DFT results

HSE06 gives N$_\text{O}$-Ga$_\text{Hf}$ in ZrHfO$_{4}$ (space group Pc) (polar orthorhombic phase, Hf and Zr in alternate (001) planes, charge +3, spin 1/2, on the O site with 1 Hf and 2 Zr at a mean 2.11 Å, about C1 symmetry, nucleus: N with 2 O at 1.30 to 1.35 Å and 1 Ga at 1.93 Å, part of the defect and with the most spin) a smallest-magnitude principal value of the ¹⁴N hyperfine tensor of 10.6 MHz, a ¹⁴N principal hyperfine coupling constant (middle by magnitude) of 11.9 MHz, a ¹⁴N HFC tensor principal value of greatest magnitude of 110 MHz and a core polarisation term of the ¹⁴N isotropic HFCC of -31.9 MHz. HSE06 gives Si$_\text{Zr}$-La$_\text{Zr}$ in m-ZrO$_{2}$ (charge 0, spin 1/2, about C1 symmetry, nucleus: Si with 4 O at 1.63 to 1.69 Å, part of the defect, 3.07 Å from the atom with the most spin) (remark: a lower, rearranged state exists) a spin-up minus spin-down electron count in the atom's Voronoi cell of -0.002 electrons, a site-projected net spin of s character (PAW sphere) of -0.001 electrons, a N$_{p}$↑ − N$_{p}$↓ in the atom's PAW sphere of -0.002 electrons and a d-orbital spin population in the atom's PAW sphere of 0.001 electrons. r2SCAN gives a Si dangling bond (backed by three Si) with added Br near the interface of HfO2 on Si(001) (0.6 Å into the Si from interface 1, the upper (001) face of Si against HfO2) (remark: one site in one model; shallow levels aren't counted; a lower structure may be missing) a Fermi-level-independent charge state within the band gap of Si of 0.00 e. DD-PBE0 on r2SCAN geometries predicts that an interstitial nickel impurity in amorphous hydrogenated silicon-rich nitride (SiN:H, 13% H) (ensemble mean over amorphous models, lowest-energy site in each) (remark: not checked against measurements; the glass is a bond-switching model) has a transition level ε(+2/+1) measured from the VBM of 0.41 eV and a transition level ε(+1/0) measured from the VBM of 1.50 eV. r2SCAN predicts that W$_{5}$Si$_{3}$ (space group I4/mcm) (W$_{5}$Si$_{3}$-type, (110)[001] shear, other stress components relaxed) has a lowest Christoffel eigenvalue ρv² over all propagation directions at 24.5% shear strain of 20.0 GPa. HSE06 ΔSCF on r2SCAN geometries gives an In atom (neighbours O at 2.01, 2.07, 2.07, 2.24 and 2.44 Å; nearest metal Ga at 3.05 Å; 2.74 Å from the defect) at interstitial H (charge +1; as a hydroxyl; nearest metals Zn at 2.5 Å, Ga at 2.6 Å, In at 2.6 Å, In at 2.7 Å and In at 2.7 Å) in a-InGaZnO (In:Ga:Zn = 2:3:1) (remark: not checked against measurements; a learned potential made the glass; without the cell's charged background, about 0.2 eV higher per unit of positive charge) an In 3d XPS binding energy shift vs. the mean over In atoms in the defect-free film of 0.22 eV. LAK on r2SCAN geometries gives an O atom (bonded to 1 In, 2 Ga and 1 Zn; 2.75 Å from the defect) at an O vacancy holding two H (charge +2; as one H on metal and a hydroxyl; the missing O was bonded to 3 Ga and 1 Zn; nearest metals Ga at 1.8 Å, Ga at 2.0 Å, Ga at 2.4 Å, Zn at 2.7 Å and Ga at 3.5 Å) in a-InGaZnO (In:Ga:Zn = 1:4:1) (remark: such values missed their lab check; a learned potential made the glass) a C_Q(¹⁷O) of -2.55 MHz. r2SCAN+rVV10 predicts that ZnEt2 adsorbed on amorphous Ta2O5 with 4.7 OH per nm² (0.79 intact molecules per nm²) (remark: not checked against measurements; one small patch, and a learned potential made the glass; the surface is metastable, as it has a lower form) has an electronic adsorption energy ΔE$_{ads}$, exothermic negative of -0.99 eV. PBEsol predicts that polar o-Hf$_{0.5}$Zr$_{0.5}$O$_{2}$ co-doped on the cation sublattice with La (9.38%) and V (9.38%) (at zero stress, single quasirandom Hf$_{13}$Zr$_{13}$La$_{3}$V$_{3}$O$_{64}$ supercell without domain walls, tensor axes: 1 long axis, 3 along P (P = 0 in fluorite)) (remark: not checked against measurements; the polar phase is strongly distorted; uncertain, as one strain is very soft) has a piezoelectric coefficient d$_{31}$ of -56.5 pm/V, a piezoelectric coefficient d$_{32}$ of -1.9 pm/V, a piezoelectric coefficient d$_{15}$ of -61.1 pm/V and a piezoelectric coefficient d$_{24}$ of 9.6 pm/V. harmonic transition-state theory on RPBE//rev-vdW-DF2 gives the reaction MoH2Cp2* → MoH2(Cp)* + (Cp)* on Mo(110) precovered with 10.3 CO per nm² (1.75 nm² cell) (remark: the saddle has no imaginary mode on a rigid slab; any barrier to entering the layer is left out; may be too fast, as any rise to the separated fragments isn't counted) a base-10 logarithm of the reaction probability per incident gas molecule at 300 °C, if not blocked by the layer of -31.5. HSE06 ΔSCF on r2SCAN geometries gives V$_\text{As}$-Be$_\text{Al}$ in zinc-blende AlAs (charge 0, atom: Al with 3 As at 2.46 to 2.50 Å, 2.2 Å from the defect) (remark: such values missed their lab check, which had only other elements; one k-point can split like atoms by about 0.3 eV) a ΔBE(Al 2p) vs. defect-free bulk of 0.20 eV. HISS gives an O vacancy near the interface of SiO2 on Si(110) (2.6 Å into the amorphous SiO2 from interface 2, at a site bonded to 2 Si, Fermi level at the VBM of Si, against O2 molecules) (remark: one site in one model; its rebonding leaves an atom further out short of a bond; not checked against measurements) a formation energy (q = +2) of 5.96 eV.